Calculated properties

formula, system, theory, remark, binding energy offset of the titanium 2p3/2 photoemission peak from the substrate's own peak [eV]
clean rutile TiO₂(110), "surface Ti atom (bonded to 5 O, and to O of the adsorbate; 1.0 Å below the adsorbate-free surface's top heavy atom) beside the adsorbed product of the step H2O → OH* + H* (H2O dissociates at a bond to H), coverage 0.87 per nm²", PBEsol ΔSCF on r2SCAN+rVV10 geometries, "the product may have lower forms; less sure, as electrons probably drifted into a level that the hole pulls down; less sure for a transition metal in a compound", 0.31